crystal	symmetry	method	mean atomic volume [A^3/atom]
Mn$_{2}$RbAsTe	No. 107	DFT (r2SCAN)	27.9